Computed values

GaGeSb [P3̄m1, no. 164]
functional: HSE
calculated band gap with spin-orbit coupling: 0.00 eV